DFT results

isolated neutral He–Mn diatomic system, lowest state found, referenced to the free atoms; scalar-relativistic Hartree-Fock (remark: not checked against measurements); interaction energy at a separation of 2 Å: 0.911 eV; interaction energy at a separation of 2.2 Å: 0.623 eV; interaction energy at a separation of 2.4 Å: 0.424 eV; interaction energy at a separation of 2.6 Å: 0.285 eV; interaction energy at a separation of 2.8 Å: 0.190 eV; interaction energy at a separation of 3 Å: 0.125 eV